We ran PET-OMAD-S (machine-learned potential) on trigonal MgCdZn2O4 [P3m1, trigonal] (+2% uniaxial strain along [11-20]) and found that its energy relative to the unstrained cell is 1.412 meV/atom and its uniaxial stress, positive in tension is 1.772 GPa.
When trigonal PtCuAl3 [P3m1, trigonal] (+2% biaxial strain in the (0001) plane) is calculated with AM05 (remark: doubtful), the energy relative to the unstrained cell is 10.52 meV/atom.
When LuScTa2O8 [P2] (+1.6% biaxial strain in the (001) plane) is calculated with MACE-MPA-0 (machine-learned potential), the energy relative to the unstrained cell is 5.044 meV/atom and the mean in-plane stress, positive in tension is 4.019 GPa.
We ran PET-OMAD-S (machine-learned potential) on rhombohedral Nb3Ta3PtAl [R3, rhombohedral] (+2.25% biaxial strain in the (0001) plane, other dimensions held) and found that its energy relative to the unstrained cell is 20.06 meV/atom and its mean in-plane stress, positive in tension is 8.064 GPa.
We ran PBE+D3(BJ) on Sn4S3SeTe4 [P3m1] (+5.4% shear strain between [11-20] and [1-100]) and found that its energy relative to the unstrained cell is 3.393 meV/atom and its shear stress is 0.671 GPa.
When trigonal NiMoAl10 [P312, trigonal] (-1.5% biaxial strain in the (0001) plane, other dimensions held) is calculated with EAM (force field), the energy relative to the unstrained cell is 4.660 meV/atom and the mean in-plane stress, positive in tension is -3.233 GPa.
We ran SevenNet-l3i5 (machine-learned potential) on triclinic InGaAl2S5O [P1, triclinic] (-1.5% biaxial strain in the (001) plane) and found that its energy relative to the unstrained cell is 3.450 meV/atom and its mean in-plane stress, positive in tension is -1.911 GPa.
We ran PET-OMat-S+D3(BJ) (machine-learned potential) on TaNb2VO10 [Pm] (-2.4% uniaxial strain along [010]) and found that its energy relative to the unstrained cell is 5.345 meV/atom and its uniaxial stress, positive in tension is -5.140 GPa.
When trigonal InScO3 [P3m1, trigonal] (+1.2% biaxial strain in the (11-20) plane) is calculated with MACE-MPA-0 (machine-learned potential), the energy relative to the unstrained cell is 2.001 meV/atom and the mean in-plane stress, positive in tension is 2.182 GPa.
When a two-dimensional structure of LaTe3 (+0.5% biaxial strain in its plane) is calculated with PBE, the energy relative to the unstrained cell is 0.716 meV/atom and the mean in-plane stress, positive in tension is 0.807 N/m.
We ran SevenNet-l3i5 (machine-learned potential) on PdNi6In5 [Imm2] (+2% biaxial strain in the (001) plane) and found that its energy relative to the unstrained cell is 6.204 meV/atom and its mean in-plane stress, positive in tension is 2.875 GPa.
We ran EAM (force field) on orthorhombic Fe2Pt3Ni3 [Pmm2, orthorhombic] (+1.6% biaxial strain in the (001) plane) and found that its energy relative to the unstrained cell is 4.806 meV/atom and its mean in-plane stress, positive in tension is 3.920 GPa.
We ran PET-OMat-S (machine-learned potential) on rhombohedral Fe2O3 [R-3c, rhombohedral] (-3% biaxial strain in the (0001) plane, other dimensions held) and found that its energy relative to the unstrained cell is 29.01 meV/atom and its mean in-plane stress, positive in tension is -15.51 GPa.
We ran PBEsol on a two-dimensional structure of SnO (-1.5% uniaxial strain along a shortest lattice vector) and found that its energy relative to the unstrained cell is -0.135 meV/atom and its uniaxial stress, positive in tension is 0.073 N/m.
When orthorhombic NaLiFe2F6 [Amm2, orthorhombic] (+1% uniaxial strain along [100], other dimensions held) is calculated with SevenNet-l3i5 (machine-learned potential) (remark: doubtful: it relaxed to a cell whose proportions differ from the given one's by over 8%), the energy relative to the unstrained cell is 0.328 meV/atom and the uniaxial stress, positive in tension is 0.862 GPa.
We ran rev-vdW-DF2 on orthorhombic ordered W0.25Mo0.75Te2 [Imm2, orthorhombic] (+1% uniaxial strain along [001], other dimensions held) and found that its energy relative to the unstrained cell is 0.920 meV/atom and its uniaxial stress, positive in tension is 1.236 GPa.
We ran MACE-MPA-0 (machine-learned potential) on monoclinic Pb3ZrTi2O9 [Pm, monoclinic] (+1.5% shear strain between [100] and [010]) and found that its energy relative to the unstrained cell is 0.519 meV/atom and its shear stress is 0.755 GPa.
We ran r²SCAN on InGa3As3Sb [Cm] (+4.5% uniaxial strain along [001]) and found that its energy relative to the unstrained cell is 14.78 meV/atom and its uniaxial stress, positive in tension is 4.128 GPa.
We ran LDA on hexagonal MgS [P6_3mc, hexagonal] (-2.4% biaxial strain in the (0001) plane) and found that its energy relative to the unstrained cell is 8.225 meV/atom and its mean in-plane stress, positive in tension is -2.526 GPa.
We ran PET-OMAD-S (machine-learned potential) on BaSrHf2O6 [P4/mmm] (+1.5% biaxial strain in the (110) plane) and found that its energy relative to the unstrained cell is 6.155 meV/atom and its mean in-plane stress, positive in tension is 4.568 GPa.
When rhombohedral KYF4 [R-3m, rhombohedral] (+3% shear strain between [0001] and [1-100]) is calculated with LDA, the energy relative to the unstrained cell is 1.262 meV/atom and the shear stress is 0.967 GPa.
We ran PET-OMat-S+D3(BJ) (machine-learned potential) on orthorhombic Sb2Se3 [Pnma, orthorhombic] (+1.5% biaxial strain in the (100) plane, other dimensions held) and found that its energy relative to the unstrained cell is 3.344 meV/atom and its mean in-plane stress, positive in tension is 1.276 GPa.
We ran GFN1-xTB (tight binding) on rhombohedral Ga5AlN6 [R3, rhombohedral] (-1.6% biaxial strain in the (0001) plane) and found that its energy relative to the unstrained cell is 4.514 meV/atom and its mean in-plane stress, positive in tension is -3.609 GPa.
We ran WC on rhombohedral MgZnTi2O6 [R3, rhombohedral] (+1% biaxial strain in the (0001) plane, other dimensions held) (remark: doubtful: it includes the strain energy of another functional's geometry) and found that its energy relative to the unstrained cell is 8.810 meV/atom.